Computed values

Within LDA, a 5-layer stack of WSe2 in AbA BcB CbC BaB AbA stacking (sites lettered from the bottom, anions in capitals) (remark: not checked against measurements) is found to have a valence band edge referenced to the upper vacuum level of -5.105 eV and a vacuum-aligned CBM (top-side vacuum reference) of -4.161 eV.
The etch step (*Si)(*SiH)2SiH + HBr(g) → (*Si)(*SiH)SiHBr + *SiH2 (HBr breaking the Si-Si chain bond) on Si(110), with one H on each top Si atom (1.25 nm² cell) was studied in transition-state theory on RPBE//r2SCAN+rVV10 (remark: r2SCAN+rVV10 missed its lab check on barriers), where its log10 of the forward rate per vacant site (s⁻¹) from the gas at a reactant partial pressure of 1 Torr and 25 °C equals -26.6, its log10 of the forward rate per vacant site (s⁻¹) from the gas at a reactant partial pressure of 1 Torr and 250 °C equals -13.8 and its log10 of the forward rate per vacant site (s⁻¹) from the gas at a reactant partial pressure of 1 Torr and 600 °C equals -6.9.
A surface Hf atom (bonded to 6 O, and to O of the adsorbate; 3.2 Å below the adsorbate-free surface's top heavy atom) beside intact adsorbed SiMe3(OEt) on amorphous HfO2 surface at a coverage of 6.7 OH per nm² (adsorbed at a surface density of 0.84 × 10¹⁴ per cm²) was studied in PBEsol ΔSCF on r2SCAN+rVV10 geometries (remark: its lab check passed, but had no case like this; one small patch, and a learned potential made the glass; less sure for a transition metal in a compound), where its Hf 4f7/2 chemical shift referenced to the substrate's own Hf 4f7/2 line equals 0.30 eV.
5L MoSe2 (AbA/BcB/AbA/BcB/AbA) (stacking listed bottom to top, anions in uppercase) was studied in rev-vdW-DF2 (remark: not checked against measurements), where its ΔV (electrostatic potential averaged over atomic sites, layer 2 − layer 1, counted from the bottom) equals -40.8 mV, its ΔV (electrostatic potential averaged over atomic sites, layer 3 − layer 2, counted from the bottom) equals 50.1 mV, its ΔV (electrostatic potential averaged over atomic sites, layer 4 − layer 3, counted from the bottom) equals -50.1 mV and its ΔV (electrostatic potential averaged over atomic sites, layer 5 − layer 4, counted from the bottom) equals 40.8 mV.
the aqueous reaction Si(CH3)3(OSiF3) + HF → Si(OH)(CH3)3 + SiF4 (undissociated molecules at 1 mol/L in pure water, no explicit solvent) was studied in r2SCAN-D4/SMD//B3LYP-D4 (remark: checked against only a few measurements; the continuum hydrates HF too weakly), where its Gibbs free energy change for the reaction at 25 °C equals -3.7 kJ mol⁻¹.
The etch step (*CH2)2(*O)SiF + HF(g) → (*CH2)2SiF2 + *OH (HF breaking the Si-O back bond; CH2 in place of two of the site's O neighbours) on SiO2(101) surface in the α-cristobalite phase with a silanol number of 4.9 OH/nm² (single silanols) (in-plane cell area of 1.63 nm²) was studied in transition-state theory on HSE06-D3(BJ)//r2SCAN+rVV10 with a ωB97M-V cluster correction (remark: r2SCAN+rVV10 missed its lab check on barriers), where its log10 of the forward rate per vacant site (s⁻¹) from the gas at a reactant partial pressure of 1 Torr and 25 °C equals -18.6, its log10 of the forward rate per vacant site (s⁻¹) from the gas at a reactant partial pressure of 1 Torr and 250 °C equals -9.6, its log10 of the forward rate per vacant site (s⁻¹) from the gas at a reactant partial pressure of 1 Torr and 600 °C equals -4.8, its decadic logarithm of the barrier-crossing rate constant in s⁻¹ from the adsorbed state at 25 °C equals -18.4, its decadic logarithm of the barrier-crossing rate constant in s⁻¹ from the adsorbed state at 250 °C equals -5.3 and its decadic logarithm of the barrier-crossing rate constant in s⁻¹ from the adsorbed state at 600 °C equals 1.7.
Within r²SCAN, an O atom (bonded to 2 Ga and 1 Zn; 3.28 Å from the defect) (the lower in shift of 2 such) at interstitial H (charge -1; as a hydroxyl; nearest metals Ga at 2.4 Å, Zn at 2.5 Å, Zn at 2.5 Å, Ga at 2.8 Å and In at 3.0 Å) in non-crystalline In–Ga–Zn oxide with [In]:[Ga]:[Zn] = 1:4:1 (remark: not checked against measurements; a learned potential made the glass; it may ionize in a larger cell; metals trap two of the electrons, and in HSE06 such forms are almost never as stable as charge +1; without the cell's charged background, about 0.2 eV higher per unit of positive charge; with the core hole its sign may differ) is found to have an initial-state chemical shift of the O 1s binding energy from its mean in the defect-free film of -0.56 eV and an initial-state O 1s core-level binding energy shift relative to the same atom in the defect-free structure of 0.10 eV.
Within PBEsol, zinc and tantalum co-doped GaN, hexagonal BN-like polymorph with planarity enforced, 8.33% and 4.17% of cation sites respectively (zero external stress, random alloy modelled by one Ga42Zn4Ta2N48 SQS) (remark: not checked against measurements) is found to have an energy relative to the wurtzite-type (B4) structure of 394.2 meV per formula unit.
the aqueous equilibrium [MoO3F(OH)]²⁻ + HF ⇌ [MoO3F2(H2O)]²⁻ was studied in ωB97M-V/SMD//B3LYP-D4 with no outer waters (remark: not checked against measurements, and ωB97M-V/SMD's mean absolute error on binding constants is 8.1 log units), where its log Keq at 25 °C equals 5.0 and its ΔrG⦵(25 °C) equals -28.5 kJ mol⁻¹.
the complexation of aqueous [Ge(OH)4] by H4SiO4 to form [Ge(H3SiO4)(OH)3] with loss of H2O (ligand, in any protonation state: silicate) was studied in ωB97M-V/SMD//B3LYP-D4 with 12 explicit outer waters plus a DLPNO-CCSD(T) correction found without them (remark: not checked against measurements, and ωB97M-V/SMD's mean absolute error on binding constants is 1.8 log units), where its log Keq at 25 °C equals 1.7.
Within RPBE//rev-vdW-DF2, the reaction Ta(N(CH3)2)5* → Ta(CH3NCH2)(N(CH3)2)4* + H* on Al-terminated Al3Ta(110) (remark: this method puts whole depositions too far uphill) is found to have an energy of reaction with all species adsorbed separately of 0.66 eV.
Within HSE06, F at an interstitial site in amorphous Ga-Zn oxide (Ga:Zn = 2:1 at. ratio) (fluoride site in the -1 state, F–cation distances 1.98 Å (Zn), 2.21 Å (Ga), 2.24 Å (Ga), EF at the CB edge, vs. ½F2) (remark: a learned potential made the glass; not checked against measurements; one site in one model; includes a lasting rearrangement of the glass) is found to have a formation energy in charge state -1 of -3.46 eV.
[ScF(H2O)5]2+ = [ScF(OH)(H2O)4]+ + H+ (aqueous) was studied in r2SCAN-D4/SMD//B3LYP-D4 with no outer waters and a literature proton hydration energy (remark: the same calculation in ωB97M-V/SMD missed its lab check; the method's mean absolute error on like measurements is 4.0 log units), where its pKa (25 °C) equals 1.8.
the gas-phase reaction SbCl2(OEt) → SbCl2 + OEt was studied in ωB97M(2)//PBE0-D3(BJ) (remark: not checked against measurements), where its bond dissociation enthalpy (BDE) at 298 K equals 313.8 kJ mol⁻¹.
the transition state in the aqueous oxidation of the Ge-Si bond of GeH2(SiH3)-SiH3 (a cluster model of SiGe) by H2O2 with H3O⁺ (3 further explicit waters, etchant at 1 mol/L, its parts already together, one-step oxidation; at this point: Ge-O forms, Si-O forms, Ge-Si breaks, O-O breaks and 2 H transfers) was studied in B3LYP-D4/C-PCM, where its Ge–Si distance to the leaving group equals 2.539 Å, its absolute value of the imaginary frequency equals 610 1/cm, its length of the partially formed Ge-O bond equals 2.646 Å and its forming bond–leaving group bond angle equals 45 °.
O_C at the C core of the basal-plane 30° Shockley partial dislocation in SiC in P63mc (4H polytype, Burgers vector 1/3⟨1-100⟩, line along ⟨11-20⟩, glide plane (0001), core structure: glide set, with its core atoms paired along the line, one defect per 12.3 Å of line) was studied in r²SCAN (remark: this method missed its lab check in Si), where its binding energy to the dislocation (positive = attractive) for a mid-gap Fermi level, charge state 0 at the core and +2 in the bulk equals 3.80 eV, its defect–dislocation interaction energy at defect charge q = +1, with attraction counted as positive equals 3.87 eV and its defect–dislocation interaction energy at defect charge q = 0, with attraction counted as positive equals 4.87 eV.
Within HSE06 ΔSCF on r2SCAN+rVV10 geometries, a Cl atom (in BCl2H5HfN3; bonded to B; one of 2 alike) of the adsorbed product of the step Hf-N-H* + BCl3 → Hf-N-BCl2* + HCl (earlier: HfCl4 binds at N-H and loses Cl as HCl, then NH3 replaces the grafted group's Cl with NH2, releasing HCl (three times)) on β-Si3N4 (0001) with surface densities of 6.0 nm⁻² for NH2 and 6.0 nm⁻² for NH (adsorbed at a surface density of 0.67 × 10¹⁴ per cm²) (remark: its lab check passed, but had no case like this; the product may have lower forms) is found to have a Cl 2p3/2 binding energy (referenced to the vacuum level of the adsorbate-free surface, calibrated to one measured line) of 202.17 eV.
Within RPBE, Cu vacancy in Cu2Al3 in P-3m1 (remark: the same calculation in r2SCAN missed its lab check on diffusion in compounds) is found to have an effective energy of formation of the defect at 300 °C, stoichiometric crystal of 0.17 eV.
AlH2(N(CH3)3)(ads) → AlH(N(CH3)3)(ads) + H(ads) on Ru(0001) was studied in RPBE//rev-vdW-DF2 (remark: this method puts whole depositions too far uphill), where its energy of reaction with all species adsorbed separately equals -0.03 eV.
Within r2SCAN-D4/SMD//B3LYP-D4 with no outer waters, the aqueous conversion of [Y(OH)2(H2O)5]⁺ (capped octahedral, singlet) to [Y(OH)2(H2O)4]⁺ (octahedral, singlet) (mass-balanced with liquid-phase water) (remark: not checked against measurements) is found to have a standard Gibbs energy change at 25 °C of 5.7 kJ mol⁻¹.
An O atom (bonded to 1 Ga and 2 Zn; 3.47 Å from the defect) at an O vacancy holding one H (charge +1; as H on metal; the missing O was bonded to 1 In and 2 Ga; nearest metals Ga at 2.1 Å, Ga at 2.4 Å, In at 2.7 Å, Zn at 3.2 Å and Zn at 3.2 Å) in amorphous In-Ga-Zn oxide (In:Ga:Zn = 2:1:2) was studied in LAK on r2SCAN geometries (remark: such values missed their lab check; a learned potential made the glass), where its oxygen-17 quadrupolar coupling C_Q equals 5.26 MHz.
N on O's site in amorphous InGaZnO4 (cooled at 3 K/ps) (at an O site originally bonded to Ga at 1.85 Å, Zn at 1.97 Å, Zn at 2.14 Å, In at 2.21 Å) was studied in HSE06 (remark: a learned potential made the glass; not checked against measurements, and a related check on crystals missed; one site in one model), where its reaction energy for filling the oxygen vacancy with ½N2 (charge state 0 → -1, Fermi level at the CBM, negative if favorable) equals -0.15 eV and its reaction energy for filling the oxygen vacancy with ½N2 (charge state +2 → -1, Fermi level at the CBM, negative if favorable) equals -0.30 eV.
the gas-phase reaction SiH3(OH) → SiH2(OH) + H was studied in a collision-limit estimate on r2SCAN-D4//PBE0-D3(BJ) (remark: not checked against measurements), where its log10 of the upper limit to the high-pressure-limit rate constant (s⁻¹) at 200 °C equals -23.6, its log10 of the upper limit to the high-pressure-limit rate constant (s⁻¹) at 300 °C equals -16.5 and its log10 of the upper limit to the high-pressure-limit rate constant (s⁻¹) at 400 °C equals -11.5.
An O vacancy with added 2 H (charge +2; 0.9 Å into the amorphous InGa3Zn2O8 from the interface; nearest its centre are O at 1.7 Å, H at 1.8 Å and O at 1.8 Å) in a stack of a-Al2O3-coated a-InGa3Zn2O8 was studied in PBEsol on HSE06 geometries (remark: atoms' shifts narrowly missed their lab check; one small model of the interface; includes a wider rearrangement of the stack), where its defect-induced Ga 2p BE shift in the initial-state approximation (one atom, 4.8 Å from the defect center) equals 0.35 eV.